Formula & Functional & Remark & Activation barrier relative to the adsorbed reactant [eV] \\
\hline
surface reaction CHCCHCCHCO_ads → CHCCHCCH_ads + CO_ads over Ru(0001) & rev-vdW-DF2 & this method missed its lab check & 0.97 \\
surface reaction CHNH_ads → CH_ads + NH_ads over Mo(110) & rev-vdW-DF2 & this method missed its lab check & 0.68 \\